[DFT (PBE)] SrCaZr2O6 (P4/mmm, #123): energy of formation = -3.18 eV/atom